DFT results

1. Pt2Se3Te, neutral vacancy on the platinum sublattice (VPt) (next to 5 Se and 1 Te) in a sheet, 24-atom host supercell, chemical potentials taken from the elemental phases: r2SCAN+D3(BJ) (remark: doubtful: the cell, or its vacuum, may be too small for this result) defect formation energy 3.18 eV